Computed values

At the r2SCAN+rVV10 level, Y6SbTe3Se2 (#12) shows a states at the Fermi level of 0.43 per eV per atom.